Calculated properties

Crystal	Space group	Functional	Result
tetragonal AlGaV₄	P4/mmm	DFT (r2SCAN)	interband part of Im ε(ω) at a photon energy of 3 eV 23; interband part of Im ε(ω) at a photon energy of 5 eV 8.6
Y2PtIn	P4/mmm	DFT (r2SCAN)	interband part of Im ε(ω) at a photon energy of 3 eV 13; interband part of Im ε(ω) at a photon energy of 5 eV 9.0
LaPdIn5	P4/mmm	DFT (r2SCAN)	interband part of Im ε(ω) at a photon energy of 0.5 eV 49; interband part of Im ε(ω) at a photon energy of 0.75 eV 36; interband part of Im ε(ω) at a photon energy of 1 eV 32; interband part of Im ε(ω) at a photon energy of 1.25 eV 29; interband part of Im ε(ω) at a photon energy of 1.5 eV 32; interband part of Im ε(ω) at a photon energy of 2 eV 22
B2 PuTe	-	r2SCAN+rVV10	interband part of Im ε(ω) at a photon energy of 3 eV 7.8; interband part of Im ε(ω) at a photon energy of 5 eV 14
hexagonal Cu₆Ba₂As₃	P6̄2m	DFT (r2SCAN)	interband part of Im ε(ω) at a photon energy of 0.5 eV 4.1; interband part of Im ε(ω) at a photon energy of 0.75 eV 4.1; interband part of Im ε(ω) at a photon energy of 1 eV 9.9; interband part of Im ε(ω) at a photon energy of 1.25 eV 7.7; interband part of Im ε(ω) at a photon energy of 1.5 eV 10; interband part of Im ε(ω) at a photon energy of 2 eV 15
murchisite (Cr₅S₆)	-	DFT (r2SCAN)	interband part of Im ε(ω) at a photon energy of 3 eV 6.0; interband part of Im ε(ω) at a photon energy of 5 eV 7.3
trigonal InBaGe	P3m1	DFT (r2SCAN)	interband part of Im ε(ω) at a photon energy of 0.5 eV 0.96; interband part of Im ε(ω) at a photon energy of 0.75 eV 5.0; interband part of Im ε(ω) at a photon energy of 1 eV 6.8; interband part of Im ε(ω) at a photon energy of 1.25 eV 6.1; interband part of Im ε(ω) at a photon energy of 1.5 eV 12; interband part of Im ε(ω) at a photon energy of 2 eV 16
cubic In₂CoY₆	Fm3̄m	DFT (r2SCAN)	interband part of Im ε(ω) at a photon energy of 0.5 eV 40; interband part of Im ε(ω) at a photon energy of 0.75 eV 40; interband part of Im ε(ω) at a photon energy of 1 eV 35; interband part of Im ε(ω) at a photon energy of 1.25 eV 26; interband part of Im ε(ω) at a photon energy of 1.5 eV 20; interband part of Im ε(ω) at a photon energy of 2 eV 19
Pd15PtBi4	P4/mmm	DFT (r2SCAN)	interband part of Im ε(ω) at a photon energy of 0.5 eV 91; interband part of Im ε(ω) at a photon energy of 0.75 eV 85; interband part of Im ε(ω) at a photon energy of 1 eV 56; interband part of Im ε(ω) at a photon energy of 1.25 eV 38; interband part of Im ε(ω) at a photon energy of 1.5 eV 34; interband part of Im ε(ω) at a photon energy of 2 eV 34
BaAgIn2Sn	I4mm	DFT (r2SCAN)	interband part of Im ε(ω) at a photon energy of 0.5 eV 54; interband part of Im ε(ω) at a photon energy of 0.75 eV 22; interband part of Im ε(ω) at a photon energy of 1 eV 12; interband part of Im ε(ω) at a photon energy of 1.25 eV 22; interband part of Im ε(ω) at a photon energy of 1.5 eV 26; interband part of Im ε(ω) at a photon energy of 2 eV 25
rhombohedral ZnRh₄Hf₂Sc	R3̄m	DFT (r2SCAN)	interband part of Im ε(ω) at a photon energy of 3 eV 11; interband part of Im ε(ω) at a photon energy of 5 eV 16
tetragonal AuV₇	I4/mmm	DFT (r2SCAN)	interband part of Im ε(ω) at a photon energy of 0.5 eV 109; interband part of Im ε(ω) at a photon energy of 0.75 eV 102; interband part of Im ε(ω) at a photon energy of 1 eV 72; interband part of Im ε(ω) at a photon energy of 1.25 eV 49; interband part of Im ε(ω) at a photon energy of 1.5 eV 34; interband part of Im ε(ω) at a photon energy of 2 eV 24
trigonal Cu₂LuLiAs₂	P3̄m1	DFT (r2SCAN)	interband part of Im ε(ω) at a photon energy of 0.5 eV 0.68; interband part of Im ε(ω) at a photon energy of 0.75 eV 4.4; interband part of Im ε(ω) at a photon energy of 1 eV 12; interband part of Im ε(ω) at a photon energy of 1.25 eV 14; interband part of Im ε(ω) at a photon energy of 1.5 eV 17; interband part of Im ε(ω) at a photon energy of 2 eV 18
VCoIrZn	F-43m	DFT (r2SCAN)	interband part of Im ε(ω) at a photon energy of 0.5 eV 38; interband part of Im ε(ω) at a photon energy of 0.75 eV 32; interband part of Im ε(ω) at a photon energy of 1 eV 35; interband part of Im ε(ω) at a photon energy of 1.25 eV 27; interband part of Im ε(ω) at a photon energy of 1.5 eV 26; interband part of Im ε(ω) at a photon energy of 2 eV 43
rhombohedral PdNiF₂	R3̄m	r2SCAN+U+rVV10	interband part of Im ε(ω) at a photon energy of 3 eV 2.3; interband part of Im ε(ω) at a photon energy of 5 eV 0.98
cubic InPt₄Gd	F4̄3m	DFT (r2SCAN)	interband part of Im ε(ω) at a photon energy of 0.5 eV 73; interband part of Im ε(ω) at a photon energy of 0.75 eV 39; interband part of Im ε(ω) at a photon energy of 1 eV 27; interband part of Im ε(ω) at a photon energy of 1.25 eV 30; interband part of Im ε(ω) at a photon energy of 1.5 eV 27; interband part of Im ε(ω) at a photon energy of 2 eV 28
monoclinic SnRb₃Sb₃	Cm	r2SCAN+rVV10	interband part of Im ε(ω) at a photon energy of 0.5 eV 1.3; interband part of Im ε(ω) at a photon energy of 0.75 eV 0.87; interband part of Im ε(ω) at a photon energy of 1 eV 0.78; interband part of Im ε(ω) at a photon energy of 1.25 eV 1.9; interband part of Im ε(ω) at a photon energy of 1.5 eV 3.2; interband part of Im ε(ω) at a photon energy of 2 eV 5.9
orthorhombic RhCa₂Sr	Cmcm	DFT (r2SCAN)	interband part of Im ε(ω) at a photon energy of 0.5 eV 38; interband part of Im ε(ω) at a photon energy of 0.75 eV 32; interband part of Im ε(ω) at a photon energy of 1 eV 29; interband part of Im ε(ω) at a photon energy of 1.25 eV 21; interband part of Im ε(ω) at a photon energy of 1.5 eV 16; interband part of Im ε(ω) at a photon energy of 2 eV 12
NbNiP2	P63/mmc	DFT (r2SCAN)	interband part of Im ε(ω) at a photon energy of 0.5 eV 18; interband part of Im ε(ω) at a photon energy of 0.75 eV 24; interband part of Im ε(ω) at a photon energy of 1 eV 18; interband part of Im ε(ω) at a photon energy of 1.25 eV 18; interband part of Im ε(ω) at a photon energy of 1.5 eV 19; interband part of Im ε(ω) at a photon energy of 2 eV 18
SmCuGa3	I4mm	DFT (r2SCAN)	interband part of Im ε(ω) at a photon energy of 3 eV 18; interband part of Im ε(ω) at a photon energy of 5 eV 8.3
YGa2Al2	I4/mmm	DFT (r2SCAN)	interband part of Im ε(ω) at a photon energy of 3 eV 18; interband part of Im ε(ω) at a photon energy of 5 eV 7.4
tetragonal PtRh₂Zr	P4/mmm	DFT (r2SCAN)	interband part of Im ε(ω) at a photon energy of 3 eV 29; interband part of Im ε(ω) at a photon energy of 5 eV 9.6
orthorhombic RhNi₃Si₂	Pmc2₁	DFT (r2SCAN)	interband part of Im ε(ω) at a photon energy of 0.5 eV 34; interband part of Im ε(ω) at a photon energy of 0.75 eV 34; interband part of Im ε(ω) at a photon energy of 1 eV 34; interband part of Im ε(ω) at a photon energy of 1.25 eV 30; interband part of Im ε(ω) at a photon energy of 1.5 eV 28; interband part of Im ε(ω) at a photon energy of 2 eV 19
tetragonal RhRu₂Ti₃	P4/mmm	DFT (r2SCAN)	interband part of Im ε(ω) at a photon energy of 0.5 eV 43; interband part of Im ε(ω) at a photon energy of 0.75 eV 34; interband part of Im ε(ω) at a photon energy of 1 eV 25; interband part of Im ε(ω) at a photon energy of 1.25 eV 22; interband part of Im ε(ω) at a photon energy of 1.5 eV 20; interband part of Im ε(ω) at a photon energy of 2 eV 28